Simulation summary

r²SCAN ΔSCF on HSE06 geometries gives a Si atom (bonded to 4 C at 1.84 to 1.88 Å; bonded to the added C; 5.8 Å into the 4H-SiC from the interface at the Si face (0001) of 4H-SiC) at interstitial C (charge +1; spin moment 1 μB; 6.8 Å into the 4H-SiC from the interface at the Si face (0001) of 4H-SiC) in a stack of 4H-SiC with SiO₂ films on its polar faces (remark: atoms' shifts narrowly missed their lab check; one small model of the interface; the mean of any spin-split line; the frozen core made Si's shifts 12% too large in test molecules) a Si 2p binding energy shift with respect to the average in the interior of defect-free 4H-SiC of 0.46 eV.
PBEsol ΔSCF on HSE06 geometries gives a Si atom (bonded to 3 O at 1.65 to 1.66 Å and 1 Si at 2.49 Å; 1.4 Å from the defect's centre; 2.8 Å into the amorphous SiO2 from the Si/SiO2 interface at the channel's lower face) at an O vacancy (charge 0; 1.7 Å into the amorphous SiO2 from the SiO2/Hf0.5Zr0.5O2 interface nearest the channel's lower face) in a stack of Hf0.5Zr0.5O2/SiO2 on Si(001) (remark: atoms' shifts narrowly missed their lab check; one small model of the interface; a final state kept from drawing electrons into an empty level; the frozen core made Si's shifts 12% too large in test molecules; includes this model's interface dipole) a silicon 2p core-electron binding energy relative to its average inside the Si with the defect absent of 3.33 eV, a ΔE_init(Si 2p) relative to the mean binding energy inside the defect-free Si of 2.03 eV and a total minus initial-state Si 2p binding energy shift, both relative to the interior average of the defect-free Si of 1.30 eV.
PBEsol ΔSCF on HSE06 geometries predicts that a Si atom (bonded to 1 O at 1.60 Å, 2 N at 1.72 to 1.76 Å and 1 Si at 2.59 Å; 1.4 Å from the defect's centre; 1.6 Å into the amorphous Si2N2O from the interface) at an O vacancy (charge 0; 2.8 Å into the amorphous Si2N2O from the interface) in a stack of Si₂N₂O-covered Si(001) (remark: atoms' shifts narrowly missed their lab check; one small model of the interface; the frozen core made Si's shifts 12% too large in test molecules) has a Si 2p core-level shift (CLS) referenced to the same atom in the defect-free cell of -0.45 eV, an initial-state term of ΔEB(Si 2p) relative to the same atom in the defect-free model of 0.05 eV and a final-state relaxation contribution to the Si 2p BE shift vs. the same atom with no defect of -0.50 eV.
r²SCAN ΔSCF on HSE06 geometries gives a Si atom (bonded to 2 O at 1.61 to 1.63 Å and 2 Si at 2.31 to 2.34 Å; bonded to the added O; 0.6 Å into the Si from the interface) at interstitial O (charge 0; 2.0 Å into the Si from the interface) in a stack of SiO2 on Si(110) (remark: atoms' shifts narrowly missed their lab check; one small model of the interface; the frozen core made Si's shifts 12% too large in test molecules) a Si 2p core-level shift (CLS) referenced to the same atom in the defect-free cell of 0.63 eV.
HSE06 ΔSCF on r²SCAN geometries gives the point defect Sc(Hf) in HfSiO₄ [I4₁/amd] (charge -1, atom: Si with 4 O at 1.61 to 1.63 Å, 3.0 Å from the defect) (remark: such values missed their lab check; the frozen core may make Si's shifts 10 to 20% too large) a binding-energy shift of the Si 2p photoemission peak from its position in the defect-free material of -0.50 eV.
r²SCAN ΔSCF on HSE06 geometries predicts that a Si atom (bonded to 4 Si at 2.35 to 2.37 Å; 4.1 Å from the defect's centre; 8.6 Å into the Si from the interface) at interstitial H (charge +1; 7.8 Å into the Si from the interface) in a stack of Al₂O₃-covered Si(001) (remark: atoms' shifts narrowly missed their lab check; one small model of the interface; the frozen core made Si's shifts 12% too large in test molecules) has a silicon 2p core-electron binding energy relative to its average inside the Si with the defect absent of 0.40 eV.
HSE06 ΔSCF predicts that a Si atom (bonded to 4 O at 1.58 to 1.70 Å; 2.3 Å from the defect's centre; 0.9 Å into the amorphous SiO2 from the interface) at interstitial H (charge +1; 1.7 Å into the amorphous SiO2 from the interface) in a stack of amorphous Hf₀.₅Zr₀.₅O₂/amorphous SiO₂ heterostructure (remark: atoms' shifts narrowly missed their lab check; one small model of the interface; the frozen core made Si's shifts 12% too large in test molecules) has a Si 2p core-level shift (CLS) referenced to the same atom in the defect-free cell of 1.08 eV.
r²SCAN ΔSCF on HSE06 geometries predicts that a Si atom (bonded to 4 Si at 2.34 to 2.43 Å; 2.3 Å from the defect's centre; 2.0 Å into the Si from the interface) at a Si vacancy (charge -1; spin moment 1 μB; 3.4 Å into the Si from the interface) in a stack of pseudomorphic Si0.5Ge0.5 on Si(001) (remark: atoms' shifts narrowly missed their lab check; one small model of the interface; the mean of any spin-split line; atoms move off their sites; the frozen core made Si's shifts 12% too large in test molecules) has a Si 2p core-level shift (CLS) referenced to the same atom in the defect-free cell of -0.36 eV.
PBEsol ΔSCF on HSE06 geometries gives a Si atom (bonded to 3 O at 1.59 to 1.84 Å and 1 N at 1.67 Å; 2.8 Å from the defect's centre; 2.2 Å into the amorphous Si4O5N2 from the interface) at an O vacancy (charge +1; spin moment 1 μB; 4.7 Å into the amorphous Si4O5N2 from the interface) in a stack of Si₄O₅N₂-covered Si(001) (remark: atoms' shifts narrowly missed their lab check; one small model of the interface; the mean of any spin-split line; atoms move off their sites; a bond of the stack has broken; the frozen core made Si's shifts 12% too large in test molecules) a Si 2p core-level shift (CLS) referenced to the same atom in the defect-free cell of 0.75 eV.
HSE06 ΔSCF gives a Si atom (bonded to 3 O at 1.62 to 1.64 Å and 1 Si at 2.39 Å; 1.7 Å from the defect's centre; 4.3 Å into the amorphous SiO2 from the interface at the N face (000-1) of GaN) at an O vacancy (charge 0; 2.7 Å into the amorphous SiO2 from the interface at the N face (000-1) of GaN) in a stack of SiO₂ on polar GaN surfaces (remark: atoms' shifts narrowly missed their lab check; one small model of the interface; the frozen core made Si's shifts 12% too large in test molecules) a Si 2p core-level shift (CLS) referenced to the same atom in the defect-free cell of -0.60 eV.
r²SCAN ΔSCF on HSE06+D3(BJ) geometries predicts that a Si atom (bonded to 4 O at 1.58 to 1.76 Å; 2.3 Å from the defect's centre; 2.9 Å into the amorphous SiO2 from the interface) at an O vacancy (charge +2; 2.7 Å into the amorphous SiO2 from the interface) in a stack of amorphous SiO2 on monolayer MoS2 (remark: atoms' shifts narrowly missed their lab check; one small model of the interface; atoms move off their sites; not converged with the cell's size; the frozen core made Si's shifts 12% too large in test molecules) has a Si 2p core-level shift (CLS) referenced to the same atom in the defect-free cell of 1.40 eV.
r²SCAN ΔSCF on HSE06 geometries predicts that a Si atom (bonded to 3 O at 1.62 to 1.65 Å and 1 Si at 2.63 Å; 1.4 Å from the defect's centre; 3.3 Å into the amorphous SiO2 from the interface) at an O vacancy (charge 0; 3.0 Å into the amorphous SiO2 from the interface) in a stack of SiO₂/Si₀.₅Ge₀.₅(001) stack with the Si₀.₅Ge₀.₅ coherently strained to silicon (remark: atoms' shifts narrowly missed their lab check; one small model of the interface; the alloy is an ordered stand-in; a final state kept from drawing electrons into an empty level; the frozen core made Si's shifts 12% too large in test molecules; includes this model's interface dipole) has a shift in the silicon 2p core-electron binding energy from its mean inside the pristine Si₀.₅Ge₀.₅ of 3.90 eV.